First-principles data

Compound & Symmetry & System & Method & Remark & Result \\
\hline
KYO$_{2}$ & P6$_{3}$/mmc & - & PET-OMat-S+D3(BJ) (machine-learned potential) & - & volume 15.9 Å3/atom \\
Zr$_{2}$InGa$_{2}$ & P4/mbm & Zr$_\text{i}^{0}$, 30-atom supercell, elemental reference states & r2SCAN & - & defect formation energy 0.45 eV \\
Ba$_{4}$N$_{2}$HBr(11$\bar{2}$0) slab & R$\bar{3}$m & film thickness 6.0 Å & PBEsol & - & E$_{surf}$ 0.58 J/m2 \\
1T-hafnium disulfide & P$\bar{3}$m1 & Li$_\text{Hf}$, substitution level 1/9 & PET-OMat-S (machine-learned potential) & doubtful: it includes the strain energy of another functional's geometry & substitutional energy 5.78 eV \\
LiSeAsS(010) slab & Cm & film thickness 13.2 Å & optB88-vdW & - & E$_{vac}$ − E$_{CBM}$ 4.57 eV \\
Li$_{2}$TaBiO$_{6}$ & R3 & Zr$_\text{Ta}$, substitution level 1/7 & LDA & - & calculated widest band gap in the vicinity of the Fermi level 1.768 eV; calculated ε(lowest unoccupied) − ε(highest occupied) 0.000 eV \\
MgZrO3 & R-3 & (0001) surface, 9.4 Å film & HSE06 & - & E$_{surf}$ 1.18 J/m2 \\
ZrTiAs$_{2}$Te$_{2}$(100) slab & Imm2 & film thickness 3.6 Å & r2SCAN & - & VBM depth below vacuum 4.58 eV \\
TlCl & Fm-3m & (001) surface, 12.7 Å film & HSE06 & - & VBM depth below vacuum 6.09 eV \\
InAl$_{3}$P$_{2}$Sb$_{2}$(11$\bar{2}$0) slab & P3m1 & film thickness 10.4 Å & r2SCAN+D3(BJ)+SOC & doubtful: it includes the strain energy of another functional's geometry & E$_{surf}$ 0.69 J/m2 \\
Ga$_{4}$Se$_{3}$S & C2/m & P$_\text{S}$, substitution level 1/4 & r2SCAN+D4 & doubtful: the moment doesn't fit the electron count, so bands are partly filled on this k-mesh & calculated widest band gap in the vicinity of the Fermi level 1.085 eV; calculated ε(lowest unoccupied) − ε(highest occupied) 0.000 eV \\
Cu$_{3}$VSSe$_{3}$ & R3m & - & PBEsol & - & direction-averaged hole mass m$_{h}$ (harmonic mean) 0.535 mₑ; arithmetic mean of the Voigt and Reuss shear moduli 25.04 GPa; VRH-averaged elastic modulus E 63.07 GPa; elastic stiffness c11 77.13 GPa; elastic stiffness c12 25.94 GPa; elastic stiffness c13 29.52 GPa \\
Cu2GeSe2Te & Imm2 & - & PBEsol & - & density of states N(E) averaged over approximately E$_{F}$ ± 0.2 eV 0.086 states/eV per atom \\
MgTaNi2 & P4/mmm & Nb substituting for Ta, 1 in 8 & vdW-DF & - & density of states N(E) averaged over approximately E$_{F}$ ± 0.4 eV 0.711 states/eV per atom \\
B1 lanthanum antimonide & - & H$_\text{i}^{0}$, in the antimony-rich limit, using a cell of 32 atoms & optB88-vdW & doubtful: it includes the strain energy of another functional's geometry & defect formation energy 0.60 eV \\
In$_{5}$PAs$_{3}$Sb(100) slab & Imm2 & film thickness 8.7 Å & LDA & - & calculated lowest direct bandgap 0.579 eV \\